{"compound": "tetragonal SrTiO3", "space_group": "I4/mcm", "system": "Cr on Ti's site, charge 0, spin 1, about C1 symmetry, nucleus: Cr with 6 O at 1.80 to 2.01 Å, part of the defect and with the most spin", "method": "PBEsol on HSE06 geometries", "remark": "not checked against measurements; some of the distortion may be the host's own", "CQ(⁵³Cr) [MHz]": 20.6}
{"compound": "initially clean Mo(110) surface with N at a coverage of 4.8 × 10¹⁴ cm⁻²", "system": "recoil ejection of MoN from the surface, MoN with its shared ligands kicked outward normal to the surface, its Mo bonded to 10 surface Mo and 1 surface N atoms, its N atoms making 2 bonds to surface Mo, Mo 0.94 Å under the uppermost atom, 0.84 nm², 0 K, one run at 10.92 eV recoil", "method": "r2SCAN molecular dynamics", "angle between the flight direction and the surface normal as the Mo comes clear [degrees]": 38, "in-plane kinetic energy of Mo on leaving the surface [eV]": 0.22, "kinetic energy of the substrate when Mo clears the surface [eV]": 2.10, "Δr_max of the slab atoms as the ejected Mo comes clear [Å]": 0.95}
{"compound": "alpha-Al₂O₃", "space_group": "R-3c, No. 167", "system": "Ga_{Al}-C_{Al} associate, charge 0, spin 1/2, about C1 symmetry, nucleus: Al with 6 O at 1.75 to 2.17 Å, 3.15 Å from the atom with the most spin, mean of 2 alike", "method": "PBEsol on HSE06 geometries", "remark": "this charge is never the stable one; the isotropic part lacks core polarization", "isotropic hyperfine parameter a for ²⁷Al [MHz]": 20.0, "b(²⁷Al) = (A∥ − A_iso)/2 [MHz]": 1.54}
{"compound": "gaseous Nb(NtBu)(OH)", "system": "name: (tert-butylimido)(hydroxo)niobium", "method": "G0W0@ωB97X-D3(BJ)//ωB97X-D3(BJ)", "remark": "not checked against measurements; a ground state's spin is unsure", "vertical ionization energy from occupied level 1 (counted from the HOMO, degenerate levels as one) [eV]": 6.8, "vertical ionization energy from occupied level 2 (counted from the HOMO, degenerate levels as one) [eV]": 6.8, "vertical ionization energy from occupied level 3 (counted from the HOMO, degenerate levels as one) [eV]": 9.1, "vertical ionization energy from occupied level 4 (counted from the HOMO, degenerate levels as one) [eV]": 9.3, "vertical ionization energy from occupied level 5 (counted from the HOMO, degenerate levels as one) [eV]": 11.6, "vertical ionization energy from occupied level 6 (counted from the HOMO, degenerate levels as one) [eV]": 12.0}